Computed values

ordered PtS0.75Se1.25 in Cm / r2SCAN+D3(BJ)-ATM / heat of formation: -0.47 eV/atom
Fe2Pd6Ag, (001) film, about 8 Å thick (on the ordered crystal's own axes) / HSE06 / calculated band gap Eg: 0.00 eV
BeSiSb2 in I-42d, (110) surface, 8.2 Å thin film / GGA-PBEsol (remark: doubtful) / work function: 4.71 eV
Sc2FeIr5B2 in P4/mbm, substitutional Ga impurity at the B site, 1/8 substitution / SevenNet-0 (machine-learned potential) / energy of substitution: 0.47 eV
chalcopyrite ZnSiAs2, substitutional Te impurity at the As site, with 12.5% tellurium / GGA-PBEsol / calculated largest Eg near the Fermi energy: 0.624 eV / calculated energy separation between the highest filled and lowest empty states: 0.000 eV [expt.: undoped ZnSiAs2 (chalcopyrite, I-42d): band gap = 1.7 eV (300 K, direct)]
Ba3Ag5, (110) thin film, approx. thickness 9 Å, Ca instead of the outermost Ba / HSE06 / work function: 2.92 eV
Ta2Ru in P-3m1 / r²SCAN / density of states within about 0.4 eV of the Fermi energy: 0.427 states/eV per atom
Pt4NiPd3Ge4 in I-42m / PET-OMat-S (machine-learned potential) / heat of formation: -0.38 eV/atom
CaPb in P4/mmm, (110) surface, 15.1 Å thin film / HSE06 / work function: 2.98 eV
SrNiCuSi in R3m, (11-20) surface, 8.1 Å film / HSE06 / calculated band gap Eg: 0.00 eV
Ir2ZnAl in Fm-3m, (110) surface, 6.3 Å thin film / r²SCAN (remark: doubtful) / density of states within about 0.2 eV of the Fermi energy: 0.558 states/eV per atom
famatinite Cu3SbS4 in I-42m, substitutional Ge impurity at the S site, 1/16 substitution / r2SCAN-L (remark: doubtful: it includes the strain energy of another functional's geometry) / energy of substitution: 1.39 eV
La3Ni4Ga2 in C2/m / LDA / density of states within about 0.2 eV of the Fermi energy: 0.806 states/eV per atom
Sr2PdAg in P21/m, neutral O in an interstitial position, 32 atoms per supercell / BEEF-vdW / density of states within about 0.4 eV of the Fermi energy: 0.436 states/eV per atom
TiGeO4 in Cmmm / GGA-PBEsol / V/N: 10.0 Å³ per atom
Y4Sc3 in I4/mmm / HSE06 / calculated band gap Eg: 0.00 eV
LaRhBN in P4/nmm / GGA-PBEsol (remark: without LO-TO splitting) / highest Γ-point phonon frequency: 969 cm-1
Ti3AlC2 MAX phase, substitutional Sb impurity at the Al site, 1/8 substitution / optB88-vdW / density of states within about 0.4 eV of the Fermi energy: 0.319 states/eV per atom
Mg2ZnO3 in Ama2, neutral Mg interstitial, 24 atoms per supercell / DD-RSH-CAM / calculated largest Eg near the Fermi energy: 4.992 eV / calculated energy separation between the highest filled and lowest empty states: 4.992 eV
SrCa5Ir2O12 in P1 / GGA-PBEsol (remark: doubtful) / V/N: 14.0 Å³ per atom
thortveitite-type In2Si2O7, substitutional B impurity at the Si site, 1/8 substitution / r²SCAN / total spin magnetic moment of the cell: 1 μB / largest single-site spin moment (m_max): 0.557 μB
Al3As2Sb in Pm, neutral As vacancy (site 4 of 4), relative to the pure elements, supercell of 48 atoms / LDA (remark: doubtful: it includes the strain energy of another functional's geometry) / E_form: 4.16 eV
WMo3S3Se5 in Pm, substitutional P impurity at the S site (site 1 of 3), 1/6 substitution / LDA (remark: doubtful: it includes the strain energy of another functional's geometry) / energy of substitution: 1.75 eV
FePt3 in P63/mmc, neutral Fe vacancy, 24 atoms per supercell / r²SCAN / average outward relaxation of the first-neighbor shell around the defect: -0.007 Å / max. displacement of host atoms: 0.028 Å